How well do first-principles methods describe TaB (Cmcm)?

Density: calculated: PBEsol 14.34 g/cm³; r2SCAN+rVV10 14.26 g/cm³; PBE 14.02 g/cm³; r2SCAN 14.18 g/cm³ | experiment: 14.2 g/cm³ (orthorhombic, 298 K); 14.3 g/cm³; 14 g/cm³ (ceramic, bulk density)